Computed values

(11-20) trigonal Pb3C2Ge surface (P3m1, no. 156), 5.9 Å thick film
functional: WC
remark: doubtful: it includes the strain energy of another functional's geometry
surface energy: 0.09 J/m2